Calculations on gaseous AsCl2(NCO) (name: dichloro(isocyanato)arsine) with ωB97X-D3(BJ) yield a Hirshfeld charge on the As atom of 0.43 e, a Hirshfeld charge on each Cl atom of -0.12 e and a Hirshfeld charge on the isocyanato ligand of -0.18 e.

Calculations on gaseous AsF2Cl⁻ (doublet, anion of: chlorodifluoroarsine) with ωB97X-D3(BJ) yield a Hirshfeld charge on the As atom of 0.16 e, a least positive Hirshfeld charge on one F atom of -0.35 e, a most positive Hirshfeld charge on one F atom of -0.25 e, a Hirshfeld charge on the Cl atom of -0.57 e, a Hirshfeld spin population on the As atom of 0.83 and a lowest Hirshfeld spin population on one F atom of 0.06.

With ωB97X-D3(BJ), we obtain for gaseous As(vinyl)2 (name: divinylarsenic) a Hirshfeld charge on the As atom of 0.15 e, a Hirshfeld charge on each vinyl ligand of -0.08 e, a Hirshfeld spin population on the As atom of 0.67 and a Hirshfeld spin population on each vinyl ligand of 0.17.

With ωB97X-D3(BJ), we obtain for gaseous AsH2(NCO)⁺ (doublet, cation of: (isocyanato)arsine) a Hirshfeld charge on the As atom of 0.66 e, a Hirshfeld charge on each H atom of 0.10 e, a Hirshfeld charge on the isocyanato ligand of 0.13 e, a Hirshfeld spin population on the As atom of 0.62, a Hirshfeld spin population on each H atom of 0.07 and a Hirshfeld spin population on the isocyanato ligand of 0.26.

With ωB97X-D3(BJ), we obtain for gaseous AsEt3⁺ (doublet, cation of: triethylarsine) a Hirshfeld charge on the As atom of 0.50 e, a Hirshfeld charge on each ethyl ligand of 0.17 e, a Hirshfeld spin population on the As atom of 0.71 and a Hirshfeld spin population on each ethyl ligand of 0.1.

With ωB97X-D3(BJ), we obtain for gaseous AsH(OH)⁺ (singlet, cation of: hydrido(hydroxo)arsenic) a Hirshfeld charge on the As atom of 0.83 e, a Hirshfeld charge on the lone H on the central As of 0.06 e and a Hirshfeld charge on the hydroxo ligand of 0.11 e.

Calculations on gaseous As(OEt)3⁺ (doublet, cation of: triethoxyarsine) with ωB97X-D3(BJ) yield a Hirshfeld charge on the As atom of 0.68 e, a Hirshfeld charge on each ethoxo ligand of 0.11 e, a Hirshfeld spin population on the As atom of 0.43 and a Hirshfeld spin population on each ethoxo ligand of 0.19.

With ωB97X-D3(BJ), we obtain for gaseous AsFBr2 (name: dibromofluoroarsine) a Hirshfeld charge on the As atom of 0.39 e, a Hirshfeld charge on the F atom of -0.19 e and a Hirshfeld charge on each Br atom of -0.10 e.

Calculations on gaseous As(OEt)⁺ (doublet, cation of: ethoxoarsenic) with ωB97X-D3(BJ) yield a Hirshfeld charge on the As atom of 0.78 e, a Hirshfeld charge on the ethoxo ligand of 0.22 e, a Hirshfeld spin population on the As atom of 0.88 and a Hirshfeld spin population on the ethoxo ligand of 0.13.

With ωB97X-D3(BJ), we obtain for gaseous AsH2(OiPr)⁺ (doublet, cation of: isopropoxyarsine) (remark: the ion is at best metastable) a Hirshfeld charge on the As atom of 0.60 e, a Hirshfeld charge on each lone H on the central As of 0.08 e, a Hirshfeld charge on the isopropoxo ligand of 0.23 e, a Hirshfeld spin population on the As atom of 0.57, a Hirshfeld spin population on each lone H on the central As of 0.07 and a Hirshfeld spin population on the isopropoxo ligand of 0.30.

Calculations on gaseous AsO2I (name: iododioxoarsenic) with ωB97X-D3(BJ) yield a Hirshfeld charge on the As atom of 0.60 e, a Hirshfeld charge on each O atom of -0.34 e and a Hirshfeld charge on the I atom of 0.09 e.

With ωB97X-D3(BJ), we obtain for gaseous AsHF⁻ (singlet, anion of: fluorohydridoarsenic) a Hirshfeld charge on the As atom of -0.55 e, a Hirshfeld charge on the H atom of -0.11 e and a Hirshfeld charge on the F atom of -0.34 e.

Calculations on gaseous As(NMe2)2⁺ (singlet, cation of: bis(dimethylamido)arsenic) with ωB97X-D3(BJ) yield a Hirshfeld charge on the As atom of 0.53 e and a Hirshfeld charge on each dimethylamido ligand of 0.23 e.

With ωB97X-D3(BJ), we obtain for gaseous AsO2F (name: fluorodioxoarsenic) a Hirshfeld charge on the As atom of 0.78 e, a Hirshfeld charge on each O atom of -0.32 e and a Hirshfeld charge on the F atom of -0.14 e.